Simulation summary

crystal; space group; functional; result
MgZr3O; Cmcm, No. 63; r2SCAN, quasi-harmonic to first order; "mean linear thermal expansion at 300 K by r2SCAN 8.2 10⁻⁶/K; mean linear thermal expansion from 300 to 1000 K by r2SCAN 9.0 10⁻⁶/K; mean Grüneisen parameter at 300 K by r2SCAN 1.26; thermal pressure coefficient at 300 K by r2SCAN 2.56 MPa/K"
(111)-oriented SrGa4O7 surface; C2/c, No. 15; r2SCAN; ionization potential 5.88 eV